Compound & Functional & Eb (intact molecule) [eV] & Hydrogen transfer barrier ΔE‡ [eV] & Binding energy of the dissociated molecule [eV] & Energy gain upon dissociation [eV] \\
\hline
(CH3)(SiH3)NH on a Si–Ge dimer of Si(100) at −1% strain & Serenity (CCSD(T)-in-PBE projector embedding) & 1.53 & 0.772 & 2.79 & 1.26 \\
AsH3 molecule on a silicon–germanium surface dimer of (100)-oriented silicon strained by −2% & PySCF (PBE-D3) & 0.785 & 0.371 & 2.27 & 1.49 \\
SiH3NH2 on a Si–Ge dimer of Si(100) at +1% strain & PySCF (PBE0-D3) & 1.36 & 0.667 & 2.52 & 1.16 \\